DFT results

| Crystal | Symmetry | Case | Functional | Remark | Distance between the Mo-Mo neighbours that the load stretches most (at 22.5% tensile strain) [Å] | Distance between the Mo-Mo neighbours that the load stretches most (at 25% tensile strain) [Å] | Distance between the Mo-Mo neighbours that the load stretches most (at 27.5% tensile strain) [Å] |
|---|---|---|---|---|---|---|---|
| Mo | Im-3m | in tension along [221], other stresses relaxed | r²SCAN | past the first instability in r2SCAN | 3.341 | 3.413 | 3.488 |